Calculated properties

Formula; Space group; Case; Method; Remark; Result; expt.
monoclinic ScInGa₂N₄; No. 8; -; HSE06; -; computed band gap 2.56 eV; -
ilmenite lithium niobate; -; [11̄00], [112̄0] shear strain component = +3%; TASK; -; computed direct gap Eg,dir 4.936 eV; unstrained LiNbO3 (R3c): smallest direct gap 3.8 eV (single crystal, optical absorption)
tetragonal Nb₂Ni; No. 140; -; HSE06; -; bulk modulus 209 GPa; -
cubic MgTiIrRh; No. 216; -; PBEsol; -; volume per atom 14.3 Å³ per atom; -
cubic ZrPdAuSn; No. 216; in the ZrPdCuSn lattice; r²SCAN; -; lowest zone-center optical phonon frequency (negative if imaginary) 106.0 cm⁻¹; -
orthorhombic MgCdZn₂Se₄; No. 38; -; r2SCAN+D3(BJ); -; "lowest zone-center optical phonon frequency (negative if imaginary) 41.87 cm⁻¹; direction-averaged optical dielectric constant 5.817; directionally averaged long-wavelength refractive index 2.412"; -
K2Ca2PAs; P4mm; -; HSE06; -; computed direct gap Eg,dir 2.493 eV; -
RbK2CuSe2; I4/mmm; -; PBEsol+D3; doubtful; harmonic mean of the directional hole effective masses 2.698 m_0; -
rhombohedral MgZnSc₄O₈; No. 160; -; PET-MAD-S 1.6 (machine-learned potential); -; bulk modulus 159 GPa; -
tetragonal NdTaSbO; No. 129; -; PBEsol+U; -; "DOS within ~0.2 eV of EF 0.549 states/eV per atom; spin polarisation of the electronic states near the Fermi level 5.47 %; maximum spin magnetic moment on a single atom 2.847 μ_B"; -
tetragonal Cs₂PdH₄; No. 136; uniaxial strain ε = +3.6% along [001]; r2SCAN+D3(BJ)-ATM; without LO-TO splitting; highest Γ-point phonon frequency 1871 cm⁻¹; -
CsRbLi4Br6; C2/m; -; r²SCAN; without LO-TO splitting; highest Γ-point phonon frequency 332 cm⁻¹; -
monoclinic ZnB₂O₄ (zinc metaborate); No. 15; -; RPA@r2SCAN; -; formation enthalpy -2.36 eV atom⁻¹; -
LaYTl2TeS3; Pm; -; PET-MAD-S 1.6 (machine-learned potential); -; formation enthalpy -1.64 eV atom⁻¹; -
monoclinic Ba₆Se₃TeS₂; No. 12; -; r²SCAN; -; formation enthalpy -2.34 eV atom⁻¹; -
trigonal BaSrCa₂O₂Te₂; No. 156; biaxial ε∥ = +3.6%, (0001) plane; PBEsol; -; "lowest zone-center optical phonon frequency (negative if imaginary) 47.21 cm⁻¹; direction-averaged optical dielectric constant 4.688; directionally averaged long-wavelength refractive index 2.165; birefringence (ne − no) -0.027"; -